Calculated properties

rhombohedral AsI3 in R-3 by r²SCAN+D3(BJ) => electron effective mass m* 0.69 mₑ